Computed values

1. monoclinic MgCu<sub>2</sub>SiSTe<sub>3</sub> [#8]: DFT-PBEsol calculated band gap 0.81 eV
2. trigonal WCo<sub>4</sub>Al [#164], (10-10) face, 8.0 Å thick film: DFT-r2SCAN calculated band gap 0.00 eV
3. monoclinic HgZn<sub>2</sub>Te<sub>3</sub> [#9]: r2SCAN-L calculated band gap 0.76 eV
4. orthorhombic Nb<sub>3</sub>Mo<sub>2</sub>Ru [#65], (010) face, 20.2 Å thick film: r2SCAN+SOC calculated band gap 0.00 eV
5. monoclinic AgSn<sub>2</sub>Bi [#11]: WC calculated band gap 0.00 eV
6. Li2IrSi3 [P63/mmc]: HSE12 calculated band gap 0.00 eV; vs measured: Li2IrSi3 (phase not stated): band gap = 0 eV (a metal, no gap)
7. tetragonal Mg<sub>7</sub>Sn [#139]: DFT-PBEsol calculated band gap 0.00 eV
8. ScCuIn [P-62m], (10-10) surface, 6.3 Å film: r2SCAN+SOC calculated band gap 0.00 eV
9. tetragonal AgCuGa<sub>4</sub> [#123], (101) face, 10.2 Å thick film: DFT-HSE06 calculated band gap 0.00 eV
10. rhombohedral AgCuF<sub>6</sub> [#148], (11-20) face, 7.9 Å thick film: HISS calculated band gap 2.20 eV
11. α-quartz silica [#154], (0001) face, 7.3 Å thick film: HSE06@PBE calculated band gap 5.63 eV; vs measured: bulk SiO2 (quartz, P3121): band gap = 9.0 eV (approximate)
12. rhombohedral RuIr<sub>3</sub> [#166]: TM calculated band gap 0.00 eV
13. tetragonal V<sub>5</sub>Cr<sub>3</sub> [#123], (110) face, 4.1 Å thick film: DFT-PBEsol calculated band gap 0.00 eV
14. tetragonal TaIr [#141]: DFT-PBEsol calculated band gap 0.00 eV
15. orthorhombic Sr<sub>5</sub>Ca [#59], (010) face, 12.5 Å thick film: DFT-HSE06 calculated band gap 0.00 eV
16. hexagonal HfRhGe [#189], (10-10) face, 22.7 Å thick film: DFT-HSE06 calculated band gap 0.00 eV
17. Pd3InSn2 [Cmcm], (110) surface, 12.2 Å film: AM05 calculated band gap 0.00 eV
18. orthorhombic Li<sub>5</sub>ReN<sub>4</sub> [#59]: DFT-r2SCAN calculated band gap 3.22 eV
19. rhombohedral RuPt<sub>2</sub>Al<sub>4</sub> [#166], (0001) face, 13.7 Å thick film: HSE12s+SOC calculated band gap 0.00 eV
20. trigonal RbMgSbBr<sub>6</sub> [#149], (11-20) face, 3.5 Å thick film: HSEsol (remark: doubtful: the cell's symmetry or starting geometry may have kept it from a lower structure) calculated band gap 2.84 eV
21. Pt4Pd5Zn4, (110) film, about 14 Å thick (on the ordered crystal's own axes), with Ni for the outermost Pt: DFT-r2SCAN calculated band gap 0.00 eV
22. HfNb<sub>6</sub>Mo<sub>2</sub>, slab cut parallel to the (001) plane, ≈9-Å-thick layer with the outermost Nb substituted by Ti, indices in the ordered crystal's lattice basis: PBEsol+SOC calculated band gap 0.00 eV
23. Sb2SSeTe [P2_1/m]: HSE03 calculated band gap 0.39 eV
24. orthorhombic PtCu [#26], (110) face, 7.9 Å thick film: DFT-PBEsol calculated band gap 0.00 eV
25. Y2InSn2 [P4/mbm]: DFT-HSE06 calculated band gap 0.00 eV
26. MgCN2, (11-20) film, about 8 Å thick, with Zn for the outermost Mg: DFT-PBEsol calculated band gap 3.01 eV
27. Nb6Si3S3Te2Se [P31m]: r2SCAN+D3(BJ) calculated band gap 0.00 eV
28. rhombohedral MgLuAlO<sub>4</sub> [#160]: DFT-HSE06 calculated band gap 5.49 eV
29. PtPd<sub>3</sub>Ag<sub>2</sub>, slab cut parallel to the (001) plane, ≈8-Å-thick layer with the outermost Ag substituted by Cu, indices in the ordered crystal's lattice basis: DFT-HSE06 calculated band gap 0.00 eV
30. Si4CSn3 [Pmm2]: DFT (LDA) calculated band gap 0.00 eV
31. tetragonal Ti<sub>4</sub>CuGa<sub>5</sub> [#83]: MS0 calculated band gap 0.00 eV
32. monoclinic Sc<sub>2</sub>BiSbTe<sub>6</sub> [#6]: HSEsol calculated band gap 1.02 eV